Computed values

monoclinic CsTlUTe$_3$ (P2$_1$/m) was studied in r2SCAN+rVV10, where its ΔE$_f$ equals -0.94 eV atom⁻¹.
Pd4PtAg5 (P-1) was studied in DFT (r2SCAN), where its ΔE$_f$ equals -0.06 eV atom⁻¹.
Within DFT (r2SCAN), rhombohedral Sc$_2$CrHfS$_6$ (R3) is found to have a ΔE$_f$ of -1.76 eV atom⁻¹.
Within r2SCAN+rVV10, triclinic C$_8$H$_8$Br$_2$N$_2$OSTe (P$\bar{1}$) is found to have a ΔE$_f$ of -0.01 eV atom⁻¹.